Simulation summary

Calculations on ordered Mg0.2Hg0.4Cd0.4Te (I-4m2, #119) with r2SCAN+rVV10 yield an n-type DOS effective mass of 0.077 m0, a conduction-band effective DOS at room temperature of 5.3e+17 cm⁻³, a spacing of the two lowest CBs of 1.53 eV, a hole effective mass mh* of 0.65 m0, a hole DOS mass mdh of 1.4 m0 and an effective DOS Nv (T = 300 K) of 4e+19 cm⁻³.
Calculations on AlCuP2Se6 (R3, #146) with r2SCAN+rVV10 yield an n-type DOS effective mass of 0.34 m0, a conduction-band effective DOS at room temperature of 4.9e+18 cm⁻³, a spacing of the two lowest CBs of 0.83 eV, a hole effective mass mh* of 1.1 m0, a hole DOS mass mdh of 6.0 m0 and an effective DOS Nv (T = 300 K) of 3.7e+20 cm⁻³.
Calculations on GdCN2Cl (P21/m, #11) with r2SCAN yield an n-type DOS effective mass of 46 m0, a conduction-band effective DOS at room temperature of 7.8e+21 cm⁻³, an E(next same-spin CB) − E(lowest CB) of 0.00 eV, a hole effective mass mh* of 2.7 m0, a hole DOS mass mdh of 5.2 m0 and an effective DOS Nv (T = 300 K) of 3e+20 cm⁻³.
Calculations on Al2CrF9 (aluminum chromium fluoride) (P-3m1, #164) with r2SCAN+U yield an n-type DOS effective mass of 5.9 m0, a conduction-band effective DOS at room temperature of 3.6e+20 cm⁻³, an E(next same-spin CB) − E(lowest CB) of 0.07 eV, a hole effective mass mh* of 10 m0, a hole DOS mass mdh of 15 m0 and an effective DOS Nv (T = 300 K) of 1.5e+21 cm⁻³.
Calculations on Li2CrTc3O8 (R3m) with r2SCAN+U yield an n-type DOS effective mass of 5.8 m0, a conduction-band effective DOS at room temperature of 3.5e+20 cm⁻³, an E(next same-spin CB) − E(lowest CB) of 0.00 eV, a separation between the spin-up and spin-down conduction band minima of 0.40 eV, a hole effective mass mh* of 1.1 m0 and a hole DOS mass mdh of 0.70 m0.
With r2SCAN+rVV10, we obtain for C7H3BaNO4 (C2/c, #15) an n-type DOS effective mass of 5.3 m0, a conduction-band effective DOS at room temperature of 3.1e+20 cm⁻³, a spacing of the two lowest CBs of 0.00 eV, a hole effective mass mh* of 15 m0, a hole DOS mass mdh of 11 m0 and an effective DOS Nv (T = 300 K) of 9.4e+20 cm⁻³.
Calculations on TlCu2TcCl8 (thallium copper technetium chloride) (P-1, #2) with r2SCAN+rVV10 yield an n-type DOS effective mass of 4.9 m0, a conduction-band effective DOS at room temperature of 2.7e+20 cm⁻³, an E(next same-spin CB) − E(lowest CB) of 0.72 eV, a hole effective mass mh* of 6.6 m0, a hole DOS mass mdh of 6.8 m0 and an effective DOS Nv (T = 300 K) of 4.4e+20 cm⁻³.
With r2SCAN+U, we obtain for CaMnSiO5H (P212121, #19) an n-type DOS effective mass of 1.6 m0, a conduction-band effective DOS at room temperature of 5e+19 cm⁻³, an E(next same-spin CB) − E(lowest CB) of 0.00 eV, a separation between the spin-up and spin-down conduction band minima of 1.46 eV, a hole effective mass mh* of 1.8 m0 and a hole DOS mass mdh of 1.1 m0.
Calculations on C7H3NO6U (P212121) with r2SCAN+rVV10 yield an n-type DOS effective mass of 41 m0, a conduction-band effective DOS at room temperature of 6.5e+21 cm⁻³, a spacing of the two lowest CBs of 0.00 eV, a hole effective mass mh* of 10 m0, a hole DOS mass mdh of 8.1 m0 and an effective DOS Nv (T = 300 K) of 5.8e+20 cm⁻³.
With r2SCAN+U+rVV10, we obtain for CsKMn2Cl6 (C2/c) an n-type DOS effective mass of 0.59 m0, a conduction-band effective DOS at room temperature of 1.1e+19 cm⁻³, an E(next same-spin CB) − E(lowest CB) of 0.20 eV, a hole effective mass mh* of 18 m0, a hole DOS mass mdh of 12 m0 and an effective DOS Nv (T = 300 K) of 1.1e+21 cm⁻³.
With r2SCAN+rVV10, we obtain for Cs4AuH2Cl (P2/m) an n-type DOS effective mass of 0.69 m0, a conduction-band effective DOS at room temperature of 1.4e+19 cm⁻³, a spacing of the two lowest CBs of 0.53 eV, a hole effective mass mh* of 0.74 m0, a hole DOS mass mdh of 0.81 m0 and an effective DOS Nv (T = 300 K) of 1.8e+19 cm⁻³.
With r2SCAN, we obtain for ordered Mg0.5Hg0.5S (P3m1, #156) an n-type DOS effective mass of 0.16 m0, a conduction-band effective DOS at room temperature of 1.6e+18 cm⁻³, a spacing of the two lowest CBs of 2.54 eV, a hole effective mass mh* of 1.0 m0, a hole DOS mass mdh of 2.1 m0 and an effective DOS Nv (T = 300 K) of 7.4e+19 cm⁻³.